First-principles data

Within r²SCAN, Er3Tl (Pnma) is found to have a V/N of 30.0 Å³ per atom. Ti3CdC2 (P63/mmc) was studied in r²SCAN, where its V/N equals 13.3 Å³ per atom. K2BaBi3O9 (P-3m1) was studied in r²SCAN+rVV10, where its V/N equals 15.1 Å³ per atom. Ba8Pt3P (R-3m) was studied in r²SCAN, where its V/N equals 47.2 Å³ per atom. Within r²SCAN, BaAuZn2Ge (I4mm) is found to have a V/N of 22.0 Å³ per atom. CsNaHfTe3 (Cmcm) was studied in r²SCAN, where its V/N equals 35.5 Å³ per atom. Within r²SCAN, Co4Ni7Cu (P-3m1) is found to have a V/N of 10.6 Å³ per atom. Hf2ZrGeO8 (I-42m) was studied in PBE0, where its V/N equals 10.8 Å³ per atom.